formula; symmetry; case; functional; calculated band gap [eV]; expt.
Fe4Ir; I4/m; +1% uniaxial strain along [110]; DFT-HSE06; 0.00; -
Ta6O; C2/m; -2.4% biaxial strain in the (001) plane; DFT-PBEsol; 0.00; -
GaIn2As3; I-4m2; -; DFT (LDA); 0.00; -
NbHf2Se6; R-3; -; MS-B86bl; 0.00; -
Sc2SSe2; Immm; +3% biaxial (001) strain at constant perpendicular cell length; DFT-PBEsol; 0.49; -
Ga2Al2As3Sb; C2; -3% biaxial strain in the (001) plane; DFT-HSE06; 1.44; -
ScAuO3; Cmmm; -; SCAN+rVV10; 1.12; -
Li3AsSe3S; Cm; in the Li3SbSe3S lattice; GW (G0W0 from HSE06); 3.46; -
TiHf2S6; P-3m1; -; r2SCAN+D3(BJ); 0.65; -
ordered K2Si0.5Ge0.5P2; I222; ε_[001] = +2%, uniaxial; DFT-PBEsol; 1.00; -
In2S3; R-3; -; DFT-PBEsol; 0.49; In2S3 (β, I41/amd): band gap = 2.0 eV (direct)
zinc blende ZnS; -; -; DFT-HSE06; 3.32; band gap = 3.6 eV (β, 0 K)